First-principles data

We ran RPBE//rev-vdW-DF2 on the H-transfer step AlH3(N(CH3)3)* → AlH2(N(CH3)3)* + H* on Ru(0001) carrying 11.8 preadsorbed F per nm² (1.02 nm² cell) (remark: the saddle has no imaginary mode on a rigid slab; any barrier to entering the layer is left out; the saddle is mainly another motion than the bond's breaking) and found that its E_a,app (from the gas-phase reactant) is -3.09 eV.